Simulation summary

compound; symmetry; method; remark; E_f [eV atom⁻¹]
V2ZrPd4Ge2Si2; No. 71; HSE06; doubtful; -0.8
Mg2Be3Se4Te; Imm2; r²SCAN; -; -1.0
K4CuBr5; No. 160; LDA; doubtful: it relaxed to a cell whose proportions differ from the given one's by over 8%; -1.6
Fe4Co3PtB4; No. 38; PET-OMat-S (machine-learned potential); -; -0.2
Ba2Hg2AsSbF2; P4mm; GGA-PBEsol; -; -1.8
NbPt2SSe5; No. 156; LDA; doubtful: it includes the strain energy of another functional's geometry; -0.5
La4AsTe7; No. 115; HSE06; -; -1.6
C14H12Ag2F6N4S4; No. 2; LDA; doubtful: it includes the strain energy of another functional's geometry; -0.4
TiTaIrRu5; No. 25; SCAN; doubtful: it includes the strain energy of another functional's geometry; -0.3
ordered Cd0.75Hg0.25Se; No. 25; GGA-PBEsol; -; -0.5
ScMnGe; No. 129; LDA; -; -0.6
SrCa2TeN4; No. 31; PET-MAD-S 1.6 (machine-learned potential); -; -0.6
HgScAu; No. 189; MACE-MPA-0 (machine-learned potential); -; -0.5
HfCrRuAl; No. 216; rSCAN; doubtful: it includes the strain energy of another functional's geometry; -0.6
In5P2N2Sb; No. 5; MACE-MPA-0 (machine-learned potential); -; 0.0
SrAl2HfO6; No. 155; r²SCAN; -; -3.3
KRbCd2Sb2Cl12; No. 5; LDA; doubtful: it includes the strain energy of another functional's geometry; -1.5
Ti2MoRh; No. 225; RPA@r2SCAN; -; -0.5
ZrZnInAl; Pmmm; LDA; -; -0.4
V4C2SnPb; No. 187; r²SCAN; -; -0.3
MnCo4Al2Cd; Pmmm; GGA-PBEsol; -; -0.2
TaAg; No. 67; MACE-MPA-0 (machine-learned potential); -; 0.1
Y2TaNbSi2; No. 115; MS1; -; -0.6
calcium digermanide; No. 136; r²SCAN; -; 0.1